Computed values

Calculations on the reaction Mo(cht)(CO)3 → Mo(cht)(CO)2* + CO* (Mo(cht)(CO)3 = tricarbonyl(cycloheptatriene)molybdenum) on bare TiN(100) (1.16 nm² cell, gas at 10 Pa) with transition-state theory on rev-vdW-DF2//r2SCAN+rVV10 (remark: this method missed its lab check on sticking probabilities; the adsorbed molecule has a nearly broken bond) yield a Arrhenius activation energy of the reaction from the adsorbed state (250 °C) of 1.26 eV, a log10 of the rate constant of the reaction from the adsorbed state in s⁻¹ (250 °C) of 0.2 and a log10 of the forward rate per site in s⁻¹, ignoring the reverse reaction (250 °C) of 0.2.
Calculations on an O atom (in C5HF6O2; bonded to C, and to Zr of the surface; one of 2 alike) of reacted hexafluoroacetylacetone (enol) (split into C5HF6O2 (on Zr) and H (on O)) on OH-terminated m-ZrO<sub>2</sub>(-111) (4.5 bridging OH nm⁻²) (surface coverage 0.75 nm⁻²) with r2SCAN+rVV10 (remark: other products may be lower) yield a bond length O-C of 1.24 Å, a bond length O-Zr (to the surface) of 2.39 Å and a height above the adsorbate-free surface's top heavy atom of 0.8 Å.
With ωB97M-V//PBE0-D3(BJ), we obtain for the gas-phase reaction BHBr2 → BBr + HBr (remark: not checked against measurements) a reaction enthalpy at 298 K of 338.3 kJ/mol.
Calculations on the dissociation of gas-phase SiH<sub>2</sub>Cl<sub>2</sub>⁺ into SiHCl<sub>2</sub>⁺ and H with ωB97M-V//ωB97X-D3(BJ) (remark: not checked against measurements) yield a dissociation energy at 0 K of 0.36 eV.
Calculations on (10-10)-oriented wurtzite ZnO with 6.0 HF/nm² adsorbed on a previously adsorbate-free surface (lateral cell area of 1.34 nm²) with r2SCAN+rVV10 (remark: a rebuilt layer, which a real surface needn't reach) yield a mean Bader charge before the modification (surface O bonded to 1 H of the added atoms) of -1.24 e, a mean Bader charge after the modification (surface O bonded to 1 H of the added atoms) of -1.28 e, a mean length of the intact back bonds to Zn before the modification (surface O bonded to 1 H of the added atoms) of 1.885 Å and a mean length of the intact back bonds to Zn after the modification (surface O bonded to 1 H of the added atoms) of 2.011 Å.
Calculations on antipolar orthorhombic (Pbca) Hf<sub>0.5</sub>Zr<sub>0.5</sub>O<sub>2</sub> doped with 6.25 cat.% Ga, charge-compensated by oxygen vacancies on 1.56% of the O sites (epitaxially strained to the (111) plane of the polar phase at -1% biaxial strain, in its own lowest-energy orientation, single Hf<sub>15</sub>Zr<sub>15</sub>Ga<sub>2</sub>O<sub>63</sub> SQS) with r2SCAN+rVV10 yield an effective coordination number of O of 3.4 and a mean bond length of O of 2.121 Å.
Calculations on the etch step (*O)3Si(CF3) + HCl(g) → (*O)3SiCl + CHF3(g) (HCl replacing CF3) on hydroxylated α-cristobalite SiO<sub>2</sub>(101) (4.9 OH/nm², single silanols) (periodic slab with a lateral area of 1.63 nm²) with HSE06-D3(BJ)//r2SCAN+rVV10 yield a lowest unoccupied level of the slab (after the step, with any gaseous product gone, relative to vacuum) of -1.44 eV.
With r2SCAN meta-GGA, we obtain for O at the Σ11 (332)[1-10] symmetric tilt grain boundary of fcc Cu (one segregated atom for every 1.20 nm² of boundary) (remark: not checked against measurements) a free-surface segregation energy from an interstitial site in bulk Cu (negative if bound) (solute left where the cleavage finds it) of -1.86 eV.
Calculations on the first transition state in the aqueous cleavage of the Si-O bond of Si(CH3)3-OSi(OH)3 (a cluster model of a silylated oxide or low-k film) by NH2O⁻ (3 further explicit waters, etchant at 1 mol/L, associative path; at this point: Si-O forms) with B3LYP-D4/C-PCM yield a Si-O distance (bond to the leaving group) of 1.750 Å, a magnitude of the imaginary frequency of 77 cm-1, a Si-O distance (forming bond) of 2.635 Å and an angle between the forming bond and the bond to the leaving group of 176 degrees.
Calculations on orthorhombic CaSn (space group #63) (relaxed using the r2SCAN functional, c the shortest axis and b the longest) with r2SCAN + SOC + Boltzmann transport with a constant mean free path (remark: the same calculation in r2SCAN missed its lab check; a component's sign depends on the scattering that is assumed) yield an ordinary weak-field Hall coefficient at 295 K (negative if electron-like) (field along a) of -18.0 ×10⁻¹⁰ m³/C, an ordinary weak-field Hall coefficient at 295 K (negative if electron-like) (field along b) of 0.150 ×10⁻¹⁰ m³/C, an ordinary weak-field Hall coefficient at 295 K (negative if electron-like) (field along c) of -4.16 ×10⁻¹⁰ m³/C and an ordinary weak-field Hall coefficient at 295 K (negative if electron-like) (averaged over directions) of -7.35 ×10⁻¹⁰ m³/C.
With scalar-relativistic r2SCAN, we obtain for the S + W system (two neutral atoms in free space) (lowest electronic state found, unrestricted calculation) an expectation value of S² (2 Å apart) of 6.05.
With ωB97M-V/SMD//B3LYP-D4 with no outer waters, we obtain for the aqueous conversion of [Ru(C2H3O3)(H2O)4]²⁺ (octahedral, doublet, ligand bound by 1 alcohol OH and 1 carboxyl O, protonated at coordinated alcohol O) to [Ru(C2H4O3)(OH)(H2O)4]²⁺ (octahedral, doublet, ligand bound by 1 carboxyl O, protonated at alcohol O and carboxyl O) (balanced by liquid water; ligand, in any protonation state: glycolate) (remark: not checked against measurements) a standard Gibbs energy change at 25 °C of 27.5 kJ/mol.
With HSE06 on r2SCAN+rVV10 geometries, we obtain for polar orthorhombic (Pca21) Hf0.5Zr0.5O2 with Be on 3.12% of the cation sites and compensating vacancies on 1.56% of the O sites (stress-free, one quasi-random Zr16Hf15BeO63 cell, uniform polarization reversal with the polar and spacer layers swapping roles) (remark: not checked against measurements; may be too low, as this method's own top may lie elsewhere; another path to the same state is lower) a switching barrier of 52.8 meV per formula unit.
With HSE06 on r2SCAN geometries, we obtain for a Ga atom (bonded to 4 O; 3.53 Å from the defect) at an O vacancy holding one H (charge +1; as H on metal; the missing O was bonded to 1 In, 1 Ga and 2 Zn; nearest metals In at 2.0 Å, Zn at 2.3 Å, Zn at 2.4 Å, Ga at 2.7 Å and Zn at 3.5 Å) in non-crystalline In–Ga–Zn oxide with [In]:[Ga]:[Zn] = 1:1:2 (remark: such values missed their lab check; a learned potential made the glass; includes a lasting rearrangement of the glass) a quadrupole coupling C_Q of ⁷¹Ga of 27.0 MHz.
Calculations on the extrinsic SF on (111) in cubic Pt (space group #225) with LDA on r2SCAN geometries (remark: not checked against measurements) yield a fault energy of 335 mJ/m².
With rev-vdW-DF2, we obtain for N<sub>2</sub>H<sub>4</sub>* → 2 NH<sub>2</sub>* on O-precovered Mo(110) (8.0 O/nm²) (simulation cell of 1.12 nm² in the surface plane) (remark: this method missed its lab check on clean surfaces' barriers; any barrier to entering the layer is left out) an energy of the transition state relative to the gas-phase reactant of -1.19 eV.
Calculations on monoclinic (P21/c) Hf0.5Zr0.5O2 with Ca on 3.12% of the cation sites and compensating vacancies on 1.56% of the O sites (clamped to the polar phase's (001) plane at +3% biaxial strain, in its own lowest orientation, one quasi-random Zr16Hf15CaO63 cell) with DFT-LDA (remark: not checked against measurements) yield an energy relative to the polar Pca21 film of -104.9 meV per formula unit.
Calculations on one W atom on free-standing monolayer 1T-HfSe2 with two Se vacancies, one in each face and as close as they can be with rev-vdW-DF2 on r2SCAN+rVV10 geometries (remark: the same calculation in r2SCAN+rVV10 missed its lab check; may not be converged; includes a lasting relaxation of the sheet; the empty opening is metastable) yield an energy relative to the free atom (at the transition state for passing through) of -4.59 eV and an energy relative to an adatom on the pristine sheet (at the transition state for passing through) of 0.33 eV.
With r2SCAN+rVV10, we obtain for a short-circuited IrAl(110)/HfO<sub>2</sub>(001)/IrAl(110) capacitor with a ferroelectric Pca2_1 film (8 cation planes thick, CsCl-type IrAl strained to fit the film, abrupt single-domain model, polarization counted from cubic fluorite, at the interface that the polarization points away from) (remark: not checked against measurements) a distance from the film's outermost cations to the electrode's first plane of 2.74 Å, a buckling of the electrode's first plane of 0.44 Å, a Bader charge of the nearer half of the electrode of 3.62 e/nm², a mean Bader charge of the film's outermost O of -1.38 e and a greatest height of the film's O beyond its outermost cations of 1.43 Å.
Calculations on Zn at a substitutional site in face-centered cubic Au with DFT (PBEsol) (remark: this method missed its lab check) yield an isotropic principal value of the elastic dipole (positive if it expands the crystal) of -3.0 eV.
Calculations on surface-bound Mo(HCl)(NH) on (001)-oriented, Mo/N-terminated beta-phase Mo<sub>2</sub>N with rev-vdW-DF2 (remark: some starts fell apart, so it may be short-lived) yield a shortest bond from adsorbate Mo to surface Mo of 2.39 Å, a shortest bond from adsorbate N to surface Mo of 2.15 Å, a Mo-Cl bond length within the adsorbate of 2.50 Å, a Cl-H bond length within the adsorbate of 1.32 Å, a Mo-N bond length within the adsorbate of 1.93 Å and a N-H bond length within the adsorbate of 1.02 Å.
Calculations on wurtzite GaN with 16.7% Gd on the cation sublattice ((0001) growth plane, -2% biaxial strain, disorder represented by a single quasi-random Ga<sub>40</sub>Gd<sub>8</sub>N<sub>48</sub> supercell) with r2SCAN+rVV10 yield a mean Bader charge of Ga of 1.64 e, a mean Bader charge of Gd of 1.89 e and a mean Bader charge of N of -1.68 e.
Calculations on gaseous TiMeCl (name: chloro(methyl)titanium) with ωB97M-V//ωB97X-D3(BJ) yield a change in the cation's energy on relaxing from the neutral's geometry of -0.26 eV.
With a mean-field microkinetic model on optB88-vdW//rev-vdW-DF2 (worse than guessing on published processes), we obtain for thermal atomic layer deposition of CoAl from Co<sub>2</sub>(CO)<sub>8</sub> followed by AlH(CH<sub>3</sub>)<sub>2</sub> on the mixed Al/Co-terminated CoAl(110) surface (doses: 10 Pa for 2 s then 100 Pa for 10 s, with 5 s purges) (remark: this model missed its lab check; growth from the precursor alone may be false; the model has no sink for the precursor's carbon, so any that stays limits growth; unlimited, CVD-like growth from an endless supply of gas, off the film's composition, with solid C favoured; the co-reactant alone keeps depositing its own metal) a net Al growth per cycle (300 °C) of 19 atoms/nm² and a net Co growth per cycle (300 °C) of 3.0 atoms/nm².
With CCSD(T)//PBE0-D3(BJ), we obtain for the gas-phase reaction PH2(NCO) → PH2 + NCO (remark: not checked against measurements) a bond dissociation enthalpy at 298 K of 342.5 kJ/mol.
With PBE0-D3(BJ) on r2SCAN+rVV10 geometries, we obtain for the reaction Si-O + HF → Si-F + H-O of one molecule with one Si-O bond in OSG network (SiCOH) of composition Si<sub>32</sub>C<sub>16</sub>O<sub>48</sub>H<sub>32</sub> whose bridging units are 25% CH<sub>2</sub> (attack on Si bonded to 4 O, cleaving one 1.62 Å bond to O that bridges 2 Si at 162°, site chosen for low product energy) (remark: the glass is a bond-switching model) a calculated gap of the cell at Γ (before the molecule comes) of 7.01 eV, a calculated gap of the cell at Γ (with the molecule beside it, before it reacts) of 7.00 eV, a calculated gap of the cell at Γ (at the transition state) of 7.02 eV and a calculated gap of the cell at Γ (in the product) of 7.03 eV.
With ωB97M-V//ωB97X-D3(BJ), we obtain for the gas-phase dissociative ionization e⁻ + AuCl(CNMe) → AuCl⁺ + CNMe + 2 e⁻ (CNMe: methyl isocyanide) (remark: not checked against measurements) a thermochemical threshold energy at 0 K of 12.96 eV.
With B2GP-PLYP-D3(BJ)//ωB97X-D3(BJ), we obtain for the gas-phase dissociative ionization e⁻ + GeCl4(py) → GeCl4 + pyridine⁺ + 2 e⁻ (py: pyridine) (remark: not checked against measurements) a thermochemical threshold energy at 0 K of 9.34 eV.
Calculations on a Si_3≡Si• centre near the interface of SiO<sub>2</sub> on Si<sub>0.75</sub>Ge<sub>0.25</sub>(001) strained to Si (0.8 Å into the Si0.75Ge0.25 from interface 2, total charge 0, reaction: Si-H + H2O → Si-OH + H2) with HISS (remark: one path at one site in one model; not checked against measurements) yield an energy of the initial state relative to the neutral passivated site alone and H2O in the gas of 0.38 eV, an energy of the transition state relative to the neutral passivated site alone and H2O in the gas of 1.83 eV and an energy of the final state relative to the neutral passivated site alone and H2O in the gas of 0.26 eV.
With r2SCAN+rVV10, we obtain for atomic O adsorbed on chlorinated monoclinic HfO2(-111), with 2.3 terminal Cl and 6.9 bridging Cl per nm² (coverage of 0.76 nm⁻²) (remark: not checked against measurements; a bond of the surface opens) an adsorption energy (negative if bound) of -4.39 eV and an adsorption energy (against half a free O2 molecule) of -1.55 eV.
With DFT (PBEsol), we obtain for perovskite BaTiO3 with 7 Ca for Ba in 8 formula units (one quasi-random cell, stress-free, space group Pm, pseudocubic axes a ≤ b ≤ c, single domain at 0 K and fixed strain) (remark: the same calculation in r2SCAN+rVV10 missed its lab check; the cell is polar, so this may be a frozen ferroelectric's response) a lowest principal static permittivity of 38.0, a middle principal static permittivity of 78.8 and a highest principal static permittivity of 194.
With HSE06 hybrid DFT, we obtain for wurtzite-structure GaN containing 12.5 at.% lithium and 12.5 at.% phosphorus relative to total cations (stress-free, Ga<sub>36</sub>Li<sub>6</sub>P<sub>6</sub>N<sub>48</sub> SQS supercell, one configuration) (remark: not checked against measurements) a lattice constant a of 3.158 Å and a lattice constant c of 5.160 Å.